Calculated properties

[r2SCAN, intrinsic part, bands filled at 300 K] tetragonal ditantalum boride (Ta2B) (space group I4/mcm): r2SCAN spin Hall conductivity with spin polarization parallel to the spin current = 16 ħ/e S/cm, intrinsic spin Hall conductivity calculated with r²SCAN = -838 ħ/e S/cm
[r2SCAN] orthorhombic SrPd (space group Cmcm): modulus of rigidity (G) = 21 GPa, tensile modulus = 54 GPa
[r2SCAN] δ-MoN (space group P63mc): ρ_calc = 9.09 g/cm^3, atomisation energy per atom = 5.72 eV atom⁻¹, Fermi-level density of states = 0.34 per eV per atom; vs experiment: MoN (hexagonal): density 9.2 g/cm³ (298 K)
[r2SCAN] monoclinic Mg2Si2SbP3 (space group C2): bulk modulus B = 69 GPa
[HSE06+D3] rhombohedral HgCdTeSe (space group R3m): E_form = -0.37 eV atom⁻¹
[r2SCAN] (001) monoclinic Ti2V3C4 surface (space group C2/m): work function = 3.65 eV
[HSE06] aragonite calcium carbonate: E_form = -2.33 eV atom⁻¹; vs experiment: formation enthalpy -1207 kJ/mol (BaCO3 type, 298 K)
[r2SCAN] Ti3InO (space group Cmcm) (remark: the magnetic order is undecided): largest atomic magnetic moment = 0.18 Bohr magnetons, magnetization = 0.00 T, absolute spin polarisation at the Fermi level = 0.00 %, E(lowest non-FM order) − E(FM) = -1 meV per magnetic atom
[r2SCAN+DMFT at 600 K with a fixed double counting] triclinic Mn2Fe5 (space group P-1): relative change in ρ at one-tenth of the assumed scattering rate = 6 %, DMFT power factor in the paramagnetic state at 600 K = 0.0 μW/(cm K²), paramagnetic DMFT electronic thermal conductivity at 600 K = 16.2 W/mK
[r2SCAN] (010) monoclinic Sc4SiTe3 surface (space group P2/c): work function = 3.49 eV
[r2SCAN+rVV10] monoclinic GdI2Br (space group C2/m): Λ at κ_cum/κL = 0.5 (r2SCAN phonon BTE, 300 K) = 10.2 nm, τ_4ph⁻¹/τ_tot⁻¹ for heat-carrying modes (r2SCAN-BTE, T = 300 K) = 18.9 %
[r2SCAN] trigonal YIr2O6 (space group P-31m): Λ at κ_cum/κL = 0.5 (r2SCAN phonon BTE, 300 K) = 33.0 nm, τ_4ph⁻¹/τ_tot⁻¹ for heat-carrying modes (r2SCAN-BTE, T = 300 K) = 3.0 %
[HSE06] trigonal lithium hexafluorozirconate: theoretical minimum vertical gap between the valence and conduction bands = 9.14 eV
[r2SCAN] Nb2WSi2 (space group P4/mbm), (111) surface: work function = 4.46 eV
[r2SCAN] C40 niobium disilicide (space group P6222): intrinsic resistivity at 300 K = 30.7 uOhm cm; vs experiment: resistivity 50 μΩ cm
[DD-r2SCANH with spin-orbit coupling] orthorhombic Zn2BeO3 (space group Imm2): theoretical VBM–CBM gap = 4.83 eV
[r2SCAN] tetragonal Pt5AlP (space group P4/mmm): average volume per atom = 14.9 Å³/atom
[r2SCAN with independent particles and r2SCANh's gap, where absorption reaches 1 per μm] rhombohedral Sn4GeTe4Se (space group R3m), gap: own, wavelength: 589, thickness: 500 (remark: by direct transitions alone, 0.27 eV above the indirect gap): optical absorption edge taken at α = 1 μm⁻¹ = 0.81 eV
[G0W0@r2SCAN (with r2SCAN's spin-orbit coupling added)] CaFe2O4-type strontium yttrium oxide: theoretical difference between the direct and fundamental band gaps (G0W0+SOC) = 0.00 eV
[r2SCAN] Sc3AgS (space group Pnma), (102) surface: surface energy per unit area = 1.21 J/m²
[r2SCAN+rVV10] monoclinic Sr2Au3Bi (space group P21/m): average volume per atom = 26.1 Å³/atom
[r2SCAN with the coupling to phonons] orthorhombic Tb2Pt3Al5 (space group Cmc21): r2SCAN Sommerfeld coefficient = 15.34 mJ/(mol K²)
[linear response in PBEsol] NdCu4Be (space group P-6m2): electron-phonon interaction constant λ = 0.56
[r2SCAN, with HSE06's ε∞] Ba2Cu(AsO4)2 (space group C2/m): static εr = 7.0